AlPd (P2₁3), complex formed by a C interstitial and an Al-site vacancy | RPBE (remark: not checked against measurements) | formation energy relative to the most stable C site in the extreme Pd-rich limit, where a native defect has zero formation energy 0.24 eV | formation energy relative to the most stable C site in the extreme Al-rich limit, where a native defect has zero formation energy 1.69 eV | defect formation energy relative to the lowest-energy C site, with chemical potentials halfway between their extremes 0.97 eV
Al5Mo (R-3c), rearranged defect that began as C on Mo's site | RPBE (remark: not checked against measurements; a host atom left its site as it relaxed) | formation energy relative to the most stable C site in the extreme Al-rich limit, where a native defect has zero formation energy 0.00 eV | formation energy relative to the most stable C site in the extreme Mo-rich limit, where a native defect has zero formation energy 2.28 eV | defect formation energy relative to the lowest-energy C site, with chemical potentials halfway between their extremes 1.05 eV
VSi2 (P6222), C on Si's site | DFT (PBEsol) (remark: not checked against measurements) | formation energy relative to the most stable C site in the extreme Si-rich limit, where a native defect has zero formation energy 2.12 eV
NiAl₃ (Pnma), complex formed by a C interstitial and an Al-site vacancy, aluminum vacancy on the 4c site | DFT (PBEsol) (remark: not checked against measurements) | formation energy relative to the most stable C site in the extreme Al-rich limit, where a native defect has zero formation energy 1.67 eV | formation energy relative to the most stable C site in the extreme Ni-rich limit, where a native defect has zero formation energy 0.65 eV | defect formation energy relative to the lowest-energy C site, with chemical potentials halfway between their extremes 0.96 eV
Ag (Fm3̄m), complex formed by a C interstitial and an Ag vacancy | RPBE (remark: not checked against measurements) | formation energy relative to the most stable C site 0.66 eV